* Ag₂GdIn [Pm3̄m]: DFT (PBEsol) energy relative to the Fm-3m order 159.0 meV/atom, Poisson's ratio (Hill average) 0.401, longitudinal speed of sound in a polycrystal 3.210 km/s, transverse speed of sound in a polycrystal 1.307 km/s, elastic Debye temperature 158.9 K
* Ba₂GeO₆Zr [P4/mmm], P4/mmm site ordering, fraction of unlike pairs = 67%: RPA@r²SCAN energy relative to the Fm-3m order 35.34 meV/atom
* Pt6CuSb [P4/mmm], P4/mmm order with 67% unlike pairs: HSEsol (remark: doubtful: it includes the strain energy of another functional's geometry) energy relative to the Fm-3m order 0.662 meV/atom
* Co₂ScSn [P4/mmm], P4/mmm site ordering, fraction of unlike pairs = 67%: HSE12s (remark: doubtful: it includes the strain energy of another functional's geometry) energy relative to the Fm-3m order 223.7 meV/atom
* MnFe3 [P4/mmm]: MEAM (force field) energy relative to the Fm-3m order 3.395 meV/atom
* TiCo2Ge [Pm-3m]: r²SCAN+rVV10 (remark: doubtful: it includes the strain energy of another functional's geometry) energy relative to the Fm-3m order 193.0 meV/atom
* HfO₆Pb₂Ti [P4/mmm], P4/mmm site ordering, fraction of unlike pairs = 67%: r2SCAN meta-GGA energy relative to the Fm-3m order 11.15 meV/atom
* Ba₂BiO₆Sc [P4/mmm], P4/mmm site ordering, fraction of unlike pairs = 33%: DFT-LDA (remark: doubtful: it includes the strain energy of another functional's geometry) energy relative to the Fm-3m order 71.86 meV/atom